Calculations on orthorhombic SnHgPbZnS4 [No. 25] with DFT-r2SCAN yield a theoretical density of 6.533 g/cc, a mean nearest-neighbor separation of 2.615 angstrom, an a of 3.872 angstrom, a cell length b of 5.761 angstrom, a c-axis lattice parameter of 8.204 angstrom and a mean interatomic distance between lead and its 6 nearest neighbouring atoms of 2.947 angstrom.

With DFT-HSE06, we obtain for rhombohedral AlGaB3N5 [No. 160] (at 10 gigapascals) a calculated minimum direct energy gap of 4.892 eV.

With DFT-PBEsol, we obtain for MgAg2SnS4 [P-42m] (-3% biaxial strain in the (001) plane) (remark: without LO-TO splitting) a top zone-centre optical mode of 367 cm-1.

With DFT-PBEsol, we obtain for hexagonal scandium polonide [No. 194] (remark: doubtful: it relaxed to a cell whose proportions differ from the given one's by over 8%) a density of electronic states g(E) within roughly 0.2 eV on either side of the Fermi level of 0.891 states/eV per atom and a mean carrier speed at the Fermi energy of 2.711 10⁵ m/s.